DFT results

We ran RPBE on r2SCAN geometries on Pd migration by the vacancy mechanism in ZrB2 [P6/mmm] (on Zr's site, paired with a vacancy of Zr) (remark: not checked against measurements; may not be converged with the cell's size) and found that its solute-vacancy binding energy (positive if they attract) is 0.21 eV.
We ran r2SCAN+rVV10 on rev-vdW-DF2 geometries on an ordered monolayer of the amine C10H6F17N (R-NH2 → RNH2*, R = 1H,1H,2H,2H-perfluorodecyl) on pristine Cu(110) (surface density 3.72 molecules per nm², 2 in each cell) (remark: this kind of calculation missed its lab check; such changes were mostly too negative; a thicker slab binds a little more weakly) and found that its change in work function on coating is -1.20 eV.
When HfO2:Gd (12.5 cat%) in the monoclinic P21/c phase with compensating V_O on 3.12% of sites (+2% biaxial strain relative to the polar phase's (001) plane, lowest-energy orientation for this phase, one Hf28Gd4O62 SQS cell) is calculated with HSE06 on r2SCAN+rVV10 geometries (remark: not checked against measurements; 4f levels left out), the highest filled level relative to the polar Pca21 film's (aligned at the anions) is 0.04 eV and the lowest empty level relative to the polar Pca21 film's (aligned at the anions) is -0.01 eV.
When atomic fluorine adsorbed on suspended monolayer 2H-WS2 subjected to 2% equibiaxial tension is calculated with DFT-HSE06 (remark: not checked against measurements), the formation energy when neutral (from F2 gas) is -0.21 eV.
We ran r2SCAN with a full core hole on a hydroxyl's O at interstitial H (charge +1) in amorphous indium gallium oxide with an atomic In:Ga ratio of 1:5 (remark: such values missed their lab check; a learned potential made the glass; some sites include a lasting rearrangement of the glass) and found that its centroid of the O K-edge absorption (over 528 to 548 eV, with 1 eV broadening, calibrated to ZnO's measured peak, mean over the 14 sites where it's bonded to 2 Ga) is 539.73 eV, its centroid of the O K-edge absorption (over 528 to 548 eV, with 1 eV broadening, calibrated to ZnO's measured peak, mean over the 5 sites where it's bonded to 2 In and 1 Ga) is 539.44 eV, its centroid of the O K-edge absorption (over 528 to 548 eV, with 1 eV broadening, calibrated to ZnO's measured peak, mean over the 9 sites where it's bonded to 1 In and 1 Ga) is 539.65 eV, its centroid of the O K-edge absorption (over 528 to 548 eV, with 1 eV broadening, calibrated to ZnO's measured peak, mean over the 4 sites where it's bonded to 1 In and 2 Ga) is 539.67 eV, its shift of the onset of the O K-edge absorption (relative to the same atom without the defect, mean over 32 sites) is 1.72 eV and its shift of the onset of the O K-edge absorption (relative to the same atom without the defect, lowest of 32 sites) is 0.51 eV.
When the product complex of the gas-phase reaction Hf(CH3)2Cp2 + Si(OH)3(Si(OH)3) → Hf(Si(OH)3)(CH3)Cp2 + Si(OH)3(CH3) (singlet; second reactant: a molecular model of an oxygen vacancy, which is an Si-Si bond; surface modeled: silica) is calculated with PBE0-D3(BJ)//ωB97X-D3(BJ) (remark: not checked against measurements), the enthalpy at 298 K relative to the separated reactants is -104.0 kJ/mol.
We ran PBEsol on HSE06 geometries on manganese on the titanium site (Mn_Ti) in anatase O2Ti [I41/amd, no. 141] (charge +1, spin 2, about Cs symmetry, nucleus: Ti with 6 O at 1.91 to 1.99 Å, 3.0 Å from the atom with the most spin) (remark: not checked against measurements; a lower, rearranged state exists; a state with opposed spins is lower; the ground state is unsure; not a gapped ground state in this method) and found that its quadrupole coupling eQVzz/h of ⁴⁷Ti is -5.40 MHz.
When the surface reaction MoOCl3_ads → MoCl3_ads + O_ads on Mo(110) with 14.3 × 10¹⁴ cm⁻² of preadsorbed Al (lateral cell area: 1.12 nm²) is calculated with harmonic transition-state theory on optB88-vdW//rev-vdW-DF2 (remark: the same calculation in rev-vdW-DF2 missed its lab check on clean surfaces' barriers; may be too fast, as any rise to the separated fragments isn't counted; further bonds break past the saddle), the log10 of the reaction probability per collision from the gas (300 °C) is 0.0.